First-principles data

When SiMe3(NMe2) adsorbed on bare α-quartz SiO2(0001), closed by siloxane bridges (coverage 0.70 per nm², intact) is calculated with rev-vdW-DF2//r2SCAN+rVV10 (remark: not checked against measurements), the electronic adsorption energy ΔE_ads, exothermic negative is -0.47 eV.

When SF4 on the fully Si–H terminated Si(111) surface (coverage 0.87 per nm², intact) is calculated with ωB97M-V//r2SCAN+rVV10 (remark: not checked against measurements), the electronic adsorption energy ΔE_ads, exothermic negative is -0.21 eV.

When SiMe3(NMe2) adsorbed on β-Si3N4(0001) with 6.0 NH2 and 6.0 NH per nm² (coverage 0.67 per nm², intact) is calculated with RPA+rSE@PBEsol//r2SCAN+rVV10 (remark: not checked against measurements), the electronic adsorption energy ΔE_ads, exothermic negative is -0.49 eV.

When SnCl4/a-HfO2 with 6.7 surface OH groups per nm² (coverage 0.84 per nm², intact) is calculated with RPBE-D3//r2SCAN+rVV10 (remark: not checked against measurements; one small patch, and a learned potential made the glass), the electronic adsorption energy ΔE_ads, exothermic negative is -1.56 eV.

We ran rev-vdW-DF2//r2SCAN+rVV10 on AlMe2(OiPr) adsorbed on bare Si0.5Ge0.5(100), with buckled dimers (p(2×2)) (coverage 0.82 per nm², intact) (remark: the same calculation in r2SCAN+rVV10 missed its lab check; one random arrangement of the alloy; counts from the monomer, though the vapour can be largely dimers; at best metastable, as a reacted form is lower in r2SCAN+rVV10) and found that its electronic adsorption energy ΔE_ads, exothermic negative is -2.20 eV.

When Cl2 adsorbed on hydroxylated α-Al2O3(0001), with 15.3 bridging OH per nm² (coverage 0.73 per nm², intact) is calculated with r2SCAN+rVV10 (remark: not checked against measurements), the electronic adsorption energy ΔE_ads, exothermic negative is -0.63 eV.

When Ru(C2H5)Cp(CO)2 adsorbed on Ru(10-15) precovered with 8.9 NH per nm² (1.69 nm² cell) is calculated with r2SCAN+rVV10//rev-vdW-DF2 (remark: the same calculation in rev-vdW-DF2 missed its lab check on clean surfaces), the adsorbate binding energy (negative = attractive) is -2.05 eV.

We ran RPA+rSE@PBEsol//r2SCAN+rVV10 on atomic O adsorbed on hydroxylated anatase TiO2(001), with 4.7 terminal OH per nm² (coverage 0.78 per nm²) (remark: not checked against measurements; the real surface's reconstruction is left out; a bond of the surface opens) and found that its electronic adsorption energy ΔE_ads, exothermic negative is -2.21 eV.